SiH₃CH₃* → CH₃* + SiH₃* on tetragonal MoSi₂(112) (Si-terminated) with 19.4 Mo/nm² preadsorbed (cell cross-section 1.24 nm^2) was studied in optB88-vdW//rev-vdW-DF2 (remark: the same calculation in rev-vdW-DF2 missed its lab check on clean surfaces' barriers), where its apparent activation energy relative to the gas-phase reactant equals -1.51 eV.